First-principles data

formula & case & method & remark & result \\
\hline
gaseous Ru(OH)4⁺ & doublet, cation of: tetrahydroxoruthenium & ωB97X-D3(BJ) & - & shortest Ru–O bond length (central atom to ligand) 1.779 Å; longest Ru–O distance from the central atom to a ligand 1.822 Å; smallest O–Ru–O bond angle 87 deg; maximum O–Ru–O valence angle 120 deg \\
ZrCl₂⁻ formation by electron attachment to gas-phase ZrCl₂I with loss of a neutral iodine atom & - & CCSD(T)//ωB97X-D3(BJ) & not checked against measurements; includes a large, rough spin-orbit shift & reaction threshold energy from thermochemistry at 0 K 2.19 eV \\